Calculated properties

1. MnAu₂ (Immm): TPSS magnetic moment 1.36 Bohr magnetons per atom [experiment: MnAu2 (I4/mmm): saturation moment per atom = 1.16 μB (in a saturating field, field-induced ferromagnetic state, above 20 kOe)]
2. Mn2PtGe (P4/mmm): HSE12 magnetic moment 2.15 Bohr magnetons per atom
3. HfFe₄Pd (F4̄3m): r2SCAN+SOC magnetic moment 1.59 Bohr magnetons per atom
4. MnSiO₃ (Pmma), constrained to the CuSiO₃ lattice: TASK magnetic moment 1.00 Bohr magnetons per atom